{"formula": "AgBi3S5", "sg": "C2/m", "case": "-1.5% biaxial strain in the (100) plane", "xc": "DFT-r2SCAN", "mean electron effective mass [m_e]": 0.34}
{"formula": "K2InSbI6", "sg": "R3", "xc": "DFT-r2SCAN", "mean electron effective mass [m_e]": 0.27}
{"formula": "BaFeTeO6", "sg": "P312", "xc": "DFT-r2SCAN", "remark": "doubtful", "mean electron effective mass [m_e]": 3.35}
{"formula": "scheelite-type calcium molybdate", "sg": "No. 88", "case": "applied [110]–[001] shear of +6.75%", "xc": "DFT-HSE06", "mean electron effective mass [m_e]": 2.41}
{"formula": "PbGe7SeTe7", "sg": "No. 8", "case": "-3% [100] uniaxial strain", "xc": "DFT-PBEsol", "mean electron effective mass [m_e]": 0.17}
{"formula": "ordered Mg0.125Zn0.875O", "sg": "No. 8", "case": "+1.6% biaxial (100) strain at constant perpendicular cell length", "xc": "vdW-DF-C09", "mean electron effective mass [m_e]": 0.17}
{"formula": "platinum disulfide", "sg": "No. 186", "case": "cell parameters taken from PbS2", "xc": "MVS", "mean electron effective mass [m_e]": 0.46}
{"formula": "PbPdSe2O6", "sg": "No. 15", "xc": "DFT-r2SCAN", "mean electron effective mass [m_e]": 1.77}